Simulation summary

Formula & Theory & Remark & Result \\
\hline
the antiphase boundary on (3 1 0) with displacement vector 1/2[1 -1 1] in CsCl-type RhAl & PBEsol & not checked against measurements & APB formation energy per unit area 1.902 J/m² \\
Os-rich (1 1 1) antiphase boundary with displacement vector 1/2[1 $\bar{1}$ 1] in CsCl-type OsAl & RPBE & not checked against measurements & γ$_{APB}$ at μ_Al = μ_Al(elemental) 1.497 J/m² \\
Pt-rich antiphase boundary on (1 1 1) with displacement vector 1/2[1 0 0] in fluorite PtAl2 & PBEsol & not checked against measurements & γ$_{APB}$ at μ_Al = μ_Al(elemental) 0.437 J/m² \\
the a fault with a vector of about [0.28 -0.32 0.39], which began as the antiphase boundary on (2 3 1) with displacement vector 1/2[1 -1 1] in CsCl-type IrAl & r2SCAN & not checked against measurements; it slid to another displacement vector as it relaxed & APB formation energy per unit area 0.951 J/m² \\
planar fault with fault vector ≈ [0.59 -0.59 0.59] obtained by relaxing the 1/2[1 $\bar{1}$ 1](1 2 1) APB in CsCl-type RuAl & r2SCAN & not checked against measurements; it slid to another displacement vector as it relaxed & APB formation energy per unit area 0.943 J/m² \\
planar fault with fault vector ≈ [0.7 -0.7 0.5] obtained by relaxing the 1/2[1 $\bar{1}$ 1](1 1 0) APB in CsCl-type NiAl & PBEsol & not checked against measurements; it slid to another displacement vector as it relaxed & APB formation energy per unit area 0.516 J/m² \\
antiphase boundary on (1 1 1) with displacement vector 1/2[1 -1 0] in L12 Al3Sc & PBEsol & not checked against measurements & APB formation energy per unit area 0.559 J/m² \\